Computed values

r²SCAN+rVV10 predicts that tris(acetylacetonato)ruthenium adsorbed on a full inhibitor layer of aniline (bound by aniline → C6H6N* + ½ H2; 1.9 per nm²) on bare ruthenium(0001) (cell footprint 1.57 nm²) (remark: not checked against measurements; it binds more strongly between the inhibitors) has a molecular adsorption energy (negative if bound) of -1.06 eV. optB88-vdW//r²SCAN+rVV10 gives the reaction MoCl5 → MoCl4* + Cl* at a full inhibitor layer of benzoic acid (bound by PhCOOH → C7H5O2* + ½ H2; 5.6 per nm²), less one molecule per cell, on bare (100) face of TiN (cell footprint 1.78 nm²) (remark: not checked against measurements; the top may be a constrained point on the way into the layer) a transition-state energy (relative to the separated reactants) of 1.47 eV and a shift of the transition-state energy by the inhibitor (inhibited less uninhibited surface, each at its best site) of 6.54 eV. r²SCAN+rVV10 gives tetrakis(dimethylamido)hafnium adsorbed on a full inhibitor layer of (3-aminopropyl)triethoxysilane (bound by APTES → SiC7H18NO2* + C2H5O*; 1.3 per nm²) on bare W(110) (1.48 nm² cell) (remark: not checked against measurements; the reference layer relaxed to a lower form) a molecular adsorption energy (negative if bound) of -0.71 eV. transition-state theory on optB88-vdW//r²SCAN+rVV10 predicts that bis(cyclopentadienyl)ruthenium adsorbed on Si(100)-(2×1), with one Cl on each dimer atom (1.18 nm² cell) (remark: not checked against measurements) has a Arrhenius activation energy of molecular desorption (250 °C) of 0.56 eV, a log10 of the rate constant of molecular desorption in s⁻¹ (150 °C) of 9.7, a log10 of the rate constant of molecular desorption in s⁻¹ (250 °C) of 11.0, a log10 of the rate constant of molecular desorption in s⁻¹ (350 °C) of 11.9 and a log10 of the rate constant of molecular desorption in s⁻¹ (450 °C) of 12.5. transition-state theory on r²SCAN+rVV10 gives the reaction RuO4 → RuO3(Cl)* + O* (insertion of its Ru=O into the surface's bond to Cl, with what it took from the surface in brackets, in which further bonds part too) on Cu(100) with 0.5 ML Cl in fourfold hollows, c(2×2) (1.01 nm² surface unit cell, gas-phase pressure of 10 Pa) (remark: this method missed its lab check on sticking probabilities; a higher saddle may lie on the way; the saddle may be that of another motion) a Arrhenius activation energy of the reaction from the adsorbed state (250 °C) of 0.76 eV, a log10 of the prefactor of the reaction from the adsorbed state in s⁻¹ (250 °C) of 10.3, a log10 of the rate constant of the reaction from the adsorbed state in s⁻¹ (250 °C) of 3.0 and a log10 of the forward rate per site in s⁻¹, ignoring the reverse reaction (250 °C) of -5.2. optB88-vdW//r²SCAN+rVV10 gives the reaction MoCl5 → MoCl4* + Cl* at a full inhibitor layer of butanal (bound by butanal → C4H7O* + ½ H2; 6.1 per nm²) on bare cobalt(0001) (cell footprint 1.47 nm²) (remark: not checked against measurements; an unconfirmed saddle; the inhibitors move aside, over an unknown barrier) a transition-state energy (relative to the separated reactants) of 1.20 eV. transition-state theory on ωB97M-V//r²SCAN+rVV10 gives methoxo(methyl)bis(methylcyclopentadienyl)hafnium adsorbed on (0001)-oriented 4H-SiC whose topmost Si atoms each carry one OH (cell footprint 0.98 nm²) (remark: not checked against measurements; on the hexagonally stacked one of this polytype's two terraces) a Arrhenius activation energy of molecular desorption (250 °C) of 0.82 eV, a log10 of the rate constant of molecular desorption in s⁻¹ (150 °C) of 8.8, a log10 of the rate constant of molecular desorption in s⁻¹ (250 °C) of 10.7, a log10 of the rate constant of molecular desorption in s⁻¹ (350 °C) of 12.0 and a log10 of the rate constant of molecular desorption in s⁻¹ (450 °C) of 12.9. transition-state theory on r²SCAN+rVV10 gives the reaction O-[C4H12NSi]* + HfCl4 → O-HfCl3* + [C4H12NSi]Cl at a full inhibitor layer of bis(dimethylamino)dimethylsilane (bound by SiMe2(NMe2)2 + H* → SiC4H12N* + C2H7N; 2.1 per nm²) on amorphous SiO2 with 4.1 OH per nm² (1.45 nm² cell, gas at 10 Pa) (remark: not checked against measurements; from a constrained structure, not a true saddle; one patch of a glass that a learned potential made; other bonds change too; the slab has a lower form; with estimated vibrations) a log10 of the net rate per site in s⁻¹, ignoring competing reactions (350 °C) of -2.5. r²SCAN+rVV10 predicts that MoCl5 adsorbed on a full inhibitor layer of butanethiol (bound by BuSH → C4H9S* + ½ H2; 5.4 per nm²) on bare Pt(111) (1.67 nm² cell) (remark: the adsorbed precursor is ionized, so this holds only at about one per cell) has a shortest distance from the molecule's Cl to an inhibitor's H of 2.74 Å, a height of the precursor's Mo above the undisturbed layer's top heavy atom of 1.8 Å and a net Bader charge of the adsorbed molecule of -0.63 e. transition-state theory on ωB97M-V//r²SCAN+rVV10 predicts that the reaction Hf(NEtMe)4 → HfC12H32N4(H)* (in which the surface's O-H bond parts, with what it took from the surface in brackets; Hf(NEtMe)4 = tetrakis(ethylmethylamido)hafnium) on amorphous HfO2 with 6.7 OH/nm² (1.19 nm² surface unit cell, gas-phase pressure of 10 Pa) (remark: r2SCAN+rVV10 missed its lab check on sticking probabilities; crowded by its periodic images; includes a rearrangement of the surface; one patch of a glass that a learned potential made; the product can fall back, so it assumes a further step that takes 1 s; with estimated vibrations) has a log10 of the net rate per site in s⁻¹, ignoring competing reactions (150 °C) of 4.0, a log10 of the net rate per site in s⁻¹, ignoring competing reactions (250 °C) of 4.1, a log10 of the net rate per site in s⁻¹, ignoring competing reactions (350 °C) of 4.0 and a log10 of the net rate per site in s⁻¹, ignoring competing reactions (450 °C) of 2.1. optB88-vdW//r²SCAN+rVV10 predicts that the reaction [C2H3O2]* + MoO2(acac)2 → acac* + [C2H3O2]MoO2(acac)* (MoO2(acac)2 = bis(acetylacetonato)dioxomolybdenum) at a full inhibitor layer of acetic acid (bound by AcOH + OH* → C2H3O2* + H2O; 5.4 per nm²), less one molecule per cell, on amorphous Al2O3 with 7.2 OH/nm² (cell footprint 1.11 nm²) (remark: not checked against measurements; one patch of a glass that a learned potential made; the reference layer relaxed to a lower form; the slab has a lower form) has a reaction energy (from the separated reactants to the adsorbed products) of 0.22 eV. r²SCAN+rVV10 gives a full inhibitor layer of ethanol (bound by EtOH + OH* → C2H5O* + H2O) on wurtzite CoO(0001) with 5.7 bridging OH per nm² (a model of cobalt's native oxide) (1.40 nm² cell, 5.7 molecules per nm²) a highest occupied level of the slab (relative to vacuum) of -3.50 eV and a lowest unoccupied level of the slab (relative to vacuum) of -2.53 eV.